HSE06 on r²SCAN geometries predicts that an O atom (bonded to 2 In and 1 Ga; to 3 In and 1 Ga without the defect; 3.40 Å from the defect) at an O vacancy (charge +2; the missing O was bonded to 1 In, 2 Ga and 1 Zn; nearest metals Ga at 1.9 Å, Ga at 2.0 Å, Zn at 2.1 Å, In at 2.5 Å and Zn at 3.7 Å) in reduced-density amorphous InGaZnO4 (ρ = 5.24 g cm⁻³) (remark: such values missed their lab check; a learned potential made the glass; includes a lasting rearrangement of the glass) has a ¹⁷O quadrupole coupling C_Q (eQV_zz/h) of 5.32 MHz.